Simulation summary

Q: What does HSE06 give for AcWN3 (Amm2)?
A: The calculated bandgap is 1.0 eV.

Task: estimate the HSE06 result for HfZrO4 (HZO) (I4_1/a).
Answer: calculated bandgap 6.0 eV

Q: What does HSE06 give for Ca2CuAlO4 (P4/mmm)?
A: The calculated bandgap is 3.1 eV.

Q: What does r2SCAN give for Mg3C4H4I6 (P-3)?
A: The calculated bandgap is 1.9 eV.